Simulation summary

[rev-vdW-DF2] WMoSe₂Te₂ (space group P6̄m2), neutral vacant selenium site, 24-atom cell: mean outward shift of the defect site's first shell of neighbours = -0.068 Å, largest shift of a host atom = 0.079 Å
[DFT (LDA)] InFeO3 (space group P63/mmc), neutral Fe vacancy, 30-atom cell: mean outward shift of the defect site's first shell of neighbours = 0.259 Å, largest shift of a host atom = 0.361 Å
[rev-vdW-DF2] TaWSe₂Te₂ (space group P3m1), neutral vacant selenium site (next to 3 W), 24-atom cell: mean outward shift of the defect site's first shell of neighbours = -0.095 Å, largest shift of a host atom = 0.114 Å
[DFT-PBE] CuAl₃ (space group P4/mmm), neutral vacant copper site, 32-atom cell: mean outward shift of the defect site's first shell of neighbours = -0.030 Å, largest shift of a host atom = 0.094 Å
[DFT-PBEsol] Cd₅ZnO₆ (space group P3̄m1), neutral zinc on the cadmium site (site 2 of 3), 36-atom cell: mean outward shift of the defect site's first shell of neighbours = -0.136 Å, largest shift of a host atom = 0.137 Å
[DFT-PBE] Sc₂MnSe₄ (space group Fd3̄m), neutral vacant selenium site, 28-atom cell: mean outward shift of the defect site's first shell of neighbours = 0.781 Å, largest shift of a host atom = 2.006 Å
[DFT-PBE] Ba₂ZrSnO₆ (space group P4/mmm), neutral vacant zirconium site, 40-atom cell: mean outward shift of the defect site's first shell of neighbours = 0.127 Å, largest shift of a host atom = 0.172 Å
[DFT-PBEsol] MnFeAuAl (space group F-43m), neutral Mn vacancy, 32-atom cell: mean outward shift of the defect site's first shell of neighbours = -0.067 Å, largest shift of a host atom = 0.094 Å